Computed values

According to DD-PBE0 on HSE06 geometries, the complex formed by a substitutional S impurity at the O site and a substitutional Sn impurity at the Hf site in monoclinic HfO₂ (P2₁/c, monoclinic) (charge -1, spin 1/2, on the O site with 3 Hf at a mean 2.08 Å, about C1 symmetry, nucleus: O with 3 Hf at 2.07 to 2.12 Å, 5.01 Å from the atom with the most spin) (remark: this charge is never the stable one; the sign means little, as η is near 1) has a quadrupole coupling eQVzz/h of ¹⁷O of 1.29 MHz.